ordered HfTa1.5Nb1.5C4 (Cm), O replacing C (site 1 of 8), doped with 12.5% oxygen
functional: GGA-PBEsol
electronic DOS in a window of about ±0.4 eV centered on the Fermi energy: 0.303 states/eV per atom

ordered Hf0.25Ti0.75Si (Pmmm)
functional: r²SCAN
electronic DOS in a window of about ±0.4 eV centered on the Fermi energy: 0.504 states/eV per atom

NbWS2Se2 (P3m1), Bi replacing Se (next to 3 Nb), doped with 12.5% bismuth
functional: r²SCAN
electronic DOS in a window of about ±0.4 eV centered on the Fermi energy: 0.258 states/eV per atom

VMn7N2 (P4/mmm)
functional: LDA
remark: doubtful
electronic DOS in a window of about ±0.4 eV centered on the Fermi energy: 1.036 states/eV per atom
spin polarisation near the Fermi level: 23.18 %
largest atomic spin magnetic moment: 2.325 μ_B

FeNbS4 (iron niobium sulfide) (P-6m2)
functional: rVV10
electronic DOS in a window of about ±0.4 eV centered on the Fermi energy: 0.616 states/eV per atom
spin polarisation near the Fermi level: -17.05 %
largest atomic spin magnetic moment: 1.542 μ_B

NaAlGe (sodium aluminum germanide) (P4/nmm), Sn replacing Ge, on 1 of 8 sublattice sites
functional: LDA
electronic DOS in a window of about ±0.4 eV centered on the Fermi energy: 0.181 states/eV per atom

WTiTe4 (tungsten titanium telluride), two-dimensional (2D) nanosheet
functional: WC
electronic DOS in a window of about ±0.4 eV centered on the Fermi energy: 0.762 states/eV per atom

HfFeGe (hafnium iron germanide) (P31m)
functional: LDA
electronic DOS in a window of about ±0.4 eV centered on the Fermi energy: 0.706 states/eV per atom

ordered W0.25Mo0.75STe (Pm), P replacing S (site 3 of 4), doped with 12.5% phosphorus
functional: optB88-vdW
remark: doubtful: the average over energy may be far from the value at the Fermi level itself, and can even change the other way
electronic DOS in a window of about ±0.4 eV centered on the Fermi energy: 0.378 states/eV per atom

Co2ZrSi2 (cobalt zirconium silicide) (I4/mmm), Fe replacing Co, doped with 25% iron
functional: MS2
electronic DOS in a window of about ±0.4 eV centered on the Fermi energy: 0.437 states/eV per atom

ordered YRe2Si0.5Ge0.5C (Amm2)
functional: r²SCAN
electronic DOS in a window of about ±0.4 eV centered on the Fermi energy: 0.498 states/eV per atom

ZnSnN2 (zinc tin nitride) (P-6m2)
functional: GGA-PBE
electronic DOS in a window of about ±0.4 eV centered on the Fermi energy: 0.122 states/eV per atom

PdNiSi (palladium nickel silicide) (P31m), Pt replacing Ni, on 1 of 9 sublattice sites
functional: r²SCAN
electronic DOS in a window of about ±0.4 eV centered on the Fermi energy: 0.238 states/eV per atom

InAgSTe (R3m), neutral vacancy on the In sublattice, supercell size: 28 atoms
functional: PBE+D3
electronic DOS in a window of about ±0.4 eV centered on the Fermi energy: 0.411 states/eV per atom

Ta3Mn3Sb2 (tantalum manganese antimonide) (Pmm2), neutral Ta-on-Sb antisite defect (site 1 of 2), supercell size: 32 atoms
functional: GGA-PBE
electronic DOS in a window of about ±0.4 eV centered on the Fermi energy: 0.842 states/eV per atom
spin polarisation near the Fermi level: 10.03 %
total magnetic moment per cell: 20.73 μ_B
largest atomic spin magnetic moment: 2.485 μ_B

RuTiSrBaO6 (P4mm)
functional: GGA-PBE
electronic DOS in a window of about ±0.4 eV centered on the Fermi energy: 0.348 states/eV per atom
spin polarisation near the Fermi level: 5.30 %
largest atomic spin magnetic moment: 0.488 μ_B